DFT results

Formula  Space group  System  Method  Strain energy per atom [meV per atom]  Longitudinal stress in uniaxial tension (+) or compression (−) [GPa]
InGaAl4N3P3  Cm  -3% uniaxial strain along [100]  GGA-PBEsol  6.850  -4.562